First-principles data

crystal  symmetry  system  functional  remark  result
DyPt8P2  C2/m  (001) surface  RPBE  -  C adsorption energy (RPBE) 2.76 eV
orthorhombic YbLiSb  #62  (210) facet  RPBE  relaxed again to a volume 8% larger than its try's  C adsorption energy (RPBE) 3.40 eV
orthorhombic MoTiB₂  #38  (111) facet, slab: large  RPBE  -  C adsorption energy (RPBE) 0.71 eV; O adsorption energy (RPBE) -1.54 eV; carbon adsorption energy minus oxygen adsorption energy calculated with the RPBE functional 2.25 eV
monoclinic Pt₄La₅  #12  (001) facet  RPBE  -  C adsorption energy (RPBE) 3.232 eV; CH₃ adsorption energy (RPBE) 0.44 eV; RPBE adsorption energy difference ΔE_C − ΔE_CH₃ 2.80 eV
CuGeAsS  R3m  (0001) surface  RPBE  -  C adsorption energy (RPBE) 4.04 eV
CsCl-type NiMn  -  (110) facet, slab: large  RPBE  -  C adsorption energy (RPBE) 2.06 eV; O adsorption energy (RPBE) -0.46 eV; carbon adsorption energy minus oxygen adsorption energy calculated with the RPBE functional 2.52 eV
hexagonal CuSrP  #194  (101̄2) facet  RPBE  -  C adsorption energy (RPBE) 3.87 eV
orthorhombic VCu₃Te₂Se₂  #35  (110) facet  RPBE  relaxed again to a volume 12% larger than its try's  C adsorption energy (RPBE) 4.11 eV
hexagonal Zn₅Ca  #191  -  RPBE  +3.42 eV and +3.14 eV on other faces  C adsorption energy (RPBE) 2.79 eV
tetragonal Pt₄RbSi₄  #87  (100) facet  RPBE  -  C adsorption energy (RPBE) 2.695 eV; CH₃ adsorption energy (RPBE) -0.01 eV; RPBE adsorption energy difference ΔE_C − ΔE_CH₃ 2.71 eV
monoclinic AlMn₈Zr₂Hf  #8  (100) facet, slab: large  RPBE  relaxed again to a volume 9% smaller than its try's  C adsorption energy (RPBE) 0.67 eV; O adsorption energy (RPBE) -2.63 eV; carbon adsorption energy minus oxygen adsorption energy calculated with the RPBE functional 3.30 eV
orthorhombic Ni₅PrB₂  #71  -  RPBE  +1.71 eV on another face  C adsorption energy (RPBE) 2.10 eV